DFT results

At the rev-vdW-DF2 level, N2H4* → NH2NH* + H* on Ir(111) at a MeCp precoverage of 1.2 nm⁻² (in-plane cell area 1.61 nm²) (remark: this method missed its lab check on clean surfaces' barriers) shows an energy barrier for the surface reaction from the adsorbed initial state of 0.70 eV and a reverse activation barrier from the separately adsorbed products of 0.92 eV.

According to r2SCAN+rVV10//rev-vdW-DF2, the bond scission of adsorbed CH3C(O)CHCHCHC that gives CH2C(O)CHCHCHC* and H* on rhodium (211) (remark: the same calculation in rev-vdW-DF2 missed its lab check; the slab's lower magnetic state isn't used) has an energy barrier for the surface reaction from the adsorbed initial state of 0.57 eV.

According to rev-vdW-DF2, PF3* ⟶ PF2* + F* at the Si-terminated (011) facet of PtSi (lattice constants b < a < c) (remark: this method missed its lab check) has an energy barrier for the surface reaction from the adsorbed initial state of 0.72 eV and a transition-state level on the energy profile, with the gas-phase reactant as zero of 0.28 eV.

According to rev-vdW-DF2, N2H4* → NH2NH* + H* on Ru(0001) precovered with 5.9 NH/nm² (in-plane cell area 1.02 nm²) (remark: this method missed its lab check on clean surfaces' barriers) has an energy barrier for the surface reaction from the adsorbed initial state of 0.70 eV, a reverse activation barrier from the separately adsorbed products of 1.29 eV and a ΔE_TS relative to the clean surface (gas-phase reference for both) of 0.28 eV.